Simulation summary

Compound; Symmetry; System; Method; Remark; Substitutional energy [eV]
In₄Ga₄As₃Sb₅; Pmm2, no. 25; Se substituting for Sb (site 2 of 5), 1/10 substitution; DFT-PBEsol; doubtful; -0.36
MgIn₂SnAs₄; I-42m, no. 121; Bi substituting for Mg, 1/5 substitution; revTPSS; doubtful: it includes the strain energy of another functional's geometry; 2.72
NbO (niobium monoxide); Pm-3m, no. 221; Cu substituting for Nb, 1/12 substitution; DFT (LDA); doubtful: it includes the strain energy of another functional's geometry; 2.79
Hf₈C₄N₃; C2/m, no. 12; Nb substituting for Hf (next to 4 C and 1 N), 1/16 substitution; SevenNet-l3i5 (machine-learned potential); -; 0.70
In2Ga2N3As; R3m; Zn substituting for In (4-fold site), 1 in 8; DFT-HSE06; doubtful: it includes the strain energy of another functional's geometry; -0.11
AlB2-type MgB2; P6/mmm; Na substituting for Mg, 1 in 8; LDA+SOC; -; 1.71
Bi2Te3-type In2Te3; R-3m; Nb substituting for In, 1 in 14; rVV10; -; 0.04
CoSn₂ (cobalt distannide); I4/mcm, no. 140; Zr substituting for Co, 1/8 substitution; MACE-MPA-0 (machine-learned potential); -; -0.14
atokite (Pd₃Sn); -; Zr substituting for Pd, 1/24 substitution; DFT-PBEsol; doubtful; -0.51
La₂PtSe; R-3m, no. 166; Cl substituting for Se, 1/7 substitution; SevenNet-l3i5 (machine-learned potential); -; 0.29
Hf₃Si; Pm-3n, no. 223; Sc substituting for Hf, 1/24 substitution; DFT-r2SCAN; -; -0.07
Ga₂SSeTe; Cc, no. 9; As substituting for Se, 1/6 substitution; MACE-MPA-0 (machine-learned potential); -; 1.34
Sc₅SbTe₄; I4/m, no. 87; Se substituting for Te, 1/12 substitution; BEEF-vdW; doubtful: it includes the strain energy of another functional's geometry; -1.02
γ-tungsten trioxide; -; Sn substituting for W (site 1 of 2), 1/8 substitution; DFT (LDA); doubtful: it includes the strain energy of another functional's geometry; 6.44
LuIr₃B₂; P6/mmm, no. 191; Sr substituting for Lu, 1/6 substitution; DFT-HSE06; -; 1.16
SrAl₄O₇ (strontium dialuminate); C2/c, no. 15; Cu substituting for Al (site 2 of 2), 1/16 substitution; r2SCAN+D3(BJ); -; 8.24